First-principles data

transition-state theory on r2SCAN+rVV10 predicts that the ligand transfer O* + CH3COCl → O-CO(CH3)* + Cl*, which hands Cl to a top Si atom (originally bonded to 4 O) on amorphous SiO2 with 1.4 free OH per nm² (1.45 nm² cell) (remark: not checked against measurements; a higher saddle may lie on the way; a lower path may exist; one patch of a glass that a learned potential made; the barrier may be largely the molecule's release from another site; the site is in a strained three-membered ring; the surface is metastable, as it has a lower form) has a common logarithm of the reaction frequency per free site in s⁻¹ at 150 °C, gas supplied at 1 Torr of -9.5, a common logarithm of the reaction frequency per free site in s⁻¹ at 250 °C, gas supplied at 1 Torr of -7.7, a common logarithm of the reaction frequency per free site in s⁻¹ at 350 °C, gas supplied at 1 Torr of -6.4, a base-10 logarithm of the forward rate constant in s⁻¹ at 150 °C, with the adsorbed state as the initial state of -7.1, a base-10 logarithm of the forward rate constant in s⁻¹ at 250 °C, with the adsorbed state as the initial state of -3.2 and a base-10 logarithm of the forward rate constant in s⁻¹ at 350 °C, with the adsorbed state as the initial state of -0.6. transition-state theory on rev-vdW-DF2//r2SCAN+rVV10 gives the reaction SiH2Br2(g) → SiH2Br* + Br* (dissociative adsorption) at neighbouring atoms of two dimers in one row (bare Si and bare Si) on otherwise H-covered Si(001)-2×1 (2.36 nm² cell) (remark: r2SCAN+rVV10 missed its lab check on barriers; a barrierless path may exist) a log10 of the number of barrier crossings per second per free site from the gas at 1 Torr, 600 °C of 4.1, a log10 of the number of barrier crossings per second per free site from the gas at 1 Torr, 800 °C of 3.6 and a log10 of the number of barrier crossings per second per free site from the gas at 1 Torr, 1000 °C of 3.3. transition-state theory on rev-vdW-DF2//r2SCAN+rVV10 gives the etch step (*Ge)2(*GeH)Ge(NH2) + HCl(g) → (*Ge)2GeCl(NH2) + *GeH2 (HCl breaking the Ge-Ge dimer bond) on H-terminated Ge(100)-(2×1) (one H per dimer atom) (in-plane cell area of 1.28 nm²) (remark: r2SCAN+rVV10 missed its lab check on barriers; a higher saddle may lie on the way) a decadic logarithm of the barrier-crossing frequency per vacant site in s⁻¹ from the gas at 1 Torr and 250 °C of -3.7 and a decadic logarithm of the barrier-crossing frequency per vacant site in s⁻¹ from the gas at 1 Torr and 600 °C of -1.0.